- TcMn6Os [P-6m2]: DFT-PBEsol logarithmic mean energy of the phonons that couple 21.6 meV, London penetration depth without defects 44 nm, coherence length without defects 22 nm, spread of the superconducting gap over the Fermi surface 34 %, product of λ and the phonons' mean square energy 507 meV²
- Ti4CN3 [Pm-3m]: DFT-PBEsol logarithmic mean energy of the phonons that couple 38.6 meV, London penetration depth without defects 37 nm, coherence length without defects 165 nm, spread of the superconducting gap over the Fermi surface 54 %, product of λ and the phonons' mean square energy 1160 meV²